[DFT (PBE)] hexagonal V3TaNb2C6 in P-6: calculated band gap = 0.00 eV
[DFT (PBE)] trigonal ordered Ge0.5SiSn0.5C in P3m1, (11-20) facet, 7.0 Å thick film: electron affinity = 4.23 eV